Simulation summary

* KLiZrO₃ [Cmcm]: r²SCAN distance to the next valence band 0.00 eV
* Rb2CuIrCl6 [P-3m1]: r2SCAN+rVV10 distance to the next valence band 0.00 eV
* Cs₂La₂CeO₆ [C2/m]: r²SCAN distance to the next valence band 0.00 eV
* K2PmSmTe4 [P2/m]: r2SCAN+rVV10 distance to the next valence band 0.00 eV
* Cs₃Ge₂Cl₉ [P3m1]: r2SCAN+rVV10 distance to the next valence band 1.27 eV
* C10H8N4S [P3221]: r2SCAN+rVV10 distance to the next valence band 0.00 eV
* Cd2InPaO6 [R3]: r²SCAN distance to the next valence band 0.27 eV
* BaCaGe [P4/nmm]: r²SCAN distance to the next valence band 0.00 eV
* AgInO(SeO₄) [C2/c]: r²SCAN distance to the next valence band 0.28 eV
* YCuSnS3 [Cmcm]: r²SCAN distance to the next valence band 0.07 eV
* RbNaMgBr4 [P21/m]: r2SCAN+rVV10 distance to the next valence band 0.00 eV
* K₃LuP₂ [Ibam]: r2SCAN+rVV10 distance to the next valence band 0.32 eV